{"formula": "CsLuS2", "sg": "R-3m", "xc": "PET-OMAD-S (machine-learned potential)", "remark": "without LO-TO splitting", "highest zone-center phonon frequency [cm⁻¹]": 256}
{"formula": "ordered Sc0.5In0.5N", "sg": "#123", "xc": "DFT-PBEsol", "remark": "without LO-TO splitting", "highest zone-center phonon frequency [cm⁻¹]": 507}